With PBEsol+U, we obtain for 3R β-CuCNS in R3m a hole effective mass (harmonic mean over directions) of 0.606 m_e.
Calculations on Pb5STe4 in I4/mmm with DFT-PBEsol yield a cell length a of 4.495 Å, a unit-cell edge length c of 31.66 Å, a mass per unit volume of 8.194 g cm⁻³, a ⟨d_NN⟩ of 3.101 Å, a shortest S–neighbor distance in the first coordination shell of 2.931 Å and a longest center-to-vertex distance in the S coordination polyhedron of 3.179 Å.
With PET-OMat-S (machine-learned potential), we obtain for Sn5Si3C4 in Pm a minimum optical phonon frequency ω_min at the Γ point (imaginary modes negative) of 62.27 cm^-1.
Experiment gives unstrained FeBr3 (hexagonal, R-3) a density of 4.5 g/cm³. Experiment gives unstrained FeBr3 (α-TiCl3 type, R-3) a = 6.42, c = 18.4 Å (X-ray diffraction). With rVV10, we obtain for FeBr3 in R-3 (+1.2% biaxial strain in the (0001) plane) a cell length a of 6.558 Å, a unit-cell edge length c of 17.75 Å, a mass per unit volume of 4.455 g cm⁻³, a ⟨d_NN⟩ of 2.479 Å, a shortest Fe–neighbor distance in the first coordination shell of 2.479 Å and a longest center-to-vertex distance in the Fe coordination polyhedron of 2.685 Å.
Calculations on Hg2ZnTe3 in C2 with PET-OMat-S (machine-learned potential) yield a mean atomic volume of 31.7 Å3/atom.
With SevenNet-0 (machine-learned potential), we obtain for PtPdNi2Ge4 in Pm (+1.5% shear strain between [100] and [010]) an E_strained − E_unstrained of 0.460 meV per atom and a stress in shear of 0.654 GPa.
With GFN1-xTB (tight binding), we obtain for a sheet of C (+2% biaxial strain in its plane) a computed bandgap energy of 0.00 eV.
With HSE06@PBE, we obtain for Mg2GeSiN4 in P2_1 a computed bandgap energy of 5.06 eV.
With DFT-PBE, we obtain for MgCdZnTe3 in P3m1 a K_0 of 37 GPa.
With optB88-vdW, we obtain for CsTlNb2O7 in P4/mmm (at 2 GPa) a near-Fermi-level density of states (DOS, window half-width ≈ 0.4 eV) of 0.270 states/eV per atom.
With DFT-r2SCAN, we obtain for ZrTi3Si3Ge in Pm a near-Fermi-level density of states (DOS, window half-width ≈ 0.2 eV) of 0.260 states/eV per atom.
With rev-vdW-DF2, we obtain for InGa3N3Sb in P3m1 (-1% biaxial strain in the (0001) plane) an out-of-plane strain normal to (0001) of 0.379 %.
Calculations on SrAl6HfO12 in C2 (+1.5% biaxial strain in the (001) plane) with SevenNet-l3i5+D3(BJ) (machine-learned potential) yield an E_strained − E_unstrained of 1.861 meV per atom and an average in-plane stress (σ_xx + σ_yy)/2 (tensile > 0) of 1.513 GPa.
With MACE-MPA-0 (machine-learned potential), we obtain for Tl2As2SnS6 in P-3 (+0.5% uniaxial strain along [0001]) an E_strained − E_unstrained of 0.066 meV per atom and an applied uniaxial stress (σ > 0 for tension) of 0.153 GPa.
Calculations on YGaAlN3 in Cm with DFT-PBE yield a K_0 of 155 GPa.
Calculations on AlBP2 in P3m1 with rSCAN yield a computed bandgap energy of 0.57 eV.
Calculations on HfTaNb2C4 in P-6m2 (-0.75% uniaxial strain along [0001]) with DFT-PBE yield a mean atomic volume of 13.5 Å3/atom.
Calculations on CoPt2Al2 in Imm2 (on the lattice of CoNi2Al2) with DFT-PBE yield a near-Fermi-level density of states (DOS, window half-width ≈ 0.2 eV) of 0.550 states/eV per atom.
With DFT-PBEsol, we obtain for Ba3Mg2Bi3 in P-4m2 (remark: doubtful: the average over energy may be far from the value at the Fermi level itself, and can even change the other way) a near-Fermi-level density of states (DOS, window half-width ≈ 0.2 eV) of 0.398 states/eV per atom.
Calculations on In3GaSe4 in P3m1 (+2% uniaxial strain along [11-20]) with PET-OMat-S+D3(BJ) (machine-learned potential) yield an E_strained − E_unstrained of 1.831 meV per atom and an applied uniaxial stress (σ > 0 for tension) of 1.048 GPa.
With Stillinger-Weber (force field), we obtain for CdZnSe2 in P3m1 a mean atomic volume of 25.1 Å3/atom.
Calculations on Nb3W3C5 in Cm (+0.8% uniaxial strain along [100]) with PW91 yield a near-Fermi-level density of states (DOS, window half-width ≈ 0.4 eV) of 0.418 states/eV per atom.
With DFT-PBE, we obtain for HfZr2SiO8 in I-4 (+3% shear strain between [001] and [100]) a ⟨d_NN⟩ of 1.892 Å, a shortest Hf–neighbor distance in the first coordination shell of 2.017 Å and a longest center-to-vertex distance in the Hf coordination polyhedron of 2.039 Å.
Calculations on NaO in P-62m with DFT-PBEsol yield a conduction-band effective mass of 0.72 m_e.
Calculations on Sn2Si4C5Ge in Pm (+1% uniaxial strain along [100]) with DFT-PBE yield a cell length a of 5.965 Å, a cell length b of 3.321 Å, a unit-cell edge length c of 8.455 Å, a mass per unit volume of 4.784 g cm⁻³, a ⟨d_NN⟩ of 1.979 Å and a shortest C–neighbor distance in the first coordination shell of 1.882 Å.
With DFT (LDA), we obtain for Ir11Ni in P-6m2 (+2.4% uniaxial strain along [1-100], other dimensions held) a near-Fermi-level density of states (DOS, window half-width ≈ 0.4 eV) of 1.366 states/eV per atom.
Calculations on WCo3PtNi3 in P-4m2 with DFT (LDA) yield a near-Fermi-level density of states (DOS, window half-width ≈ 0.2 eV) of 1.155 states/eV per atom, a spin polarisation near the Fermi level of -37.07 % and a highest spin moment of any atom of 0.827 μ_B.
Calculations on La2Pt3Pd3 in P-4m2 (+2% biaxial strain in the (100) plane) with DFT (LDA) yield a unit-cell edge length c of 8.397 Å, a mass per unit volume of 13.70 g cm⁻³, a ⟨d_NN⟩ of 2.910 Å, a shortest Pt–neighbor distance in the first coordination shell of 2.909 Å, a longest center-to-vertex distance in the Pt coordination polyhedron of 2.986 Å and an out-of-plane strain normal to (100) of -2.437 %.
Calculations on W3MoSi8 in C2/m with DFT-PBEsol yield a shortest W–neighbor distance in the first coordination shell of 2.609 Å and a longest center-to-vertex distance in the W coordination polyhedron of 2.622 Å.
With PBE+D3(BJ), we obtain for Mo3ReS7Te in Cm (+0.75% biaxial strain in the (100) plane) a near-Fermi-level density of states (DOS, window half-width ≈ 0.4 eV) of 0.239 states/eV per atom, an E_strained − E_unstrained of 1.313 meV per atom and an average in-plane stress (σ_xx + σ_yy)/2 (tensile > 0) of 1.583 GPa.
Calculations on BaSrZr2O6 in Pmm2 with DFT-PBEsol (remark: doubtful) yield a hole effective mass (harmonic mean over directions) of 1.388 m_e.
Calculations on HfZr2TiO8 in P2/m (+2% biaxial strain in the (001) plane) with DFT-r2SCAN yield a mean atomic volume of 12.3 Å3/atom.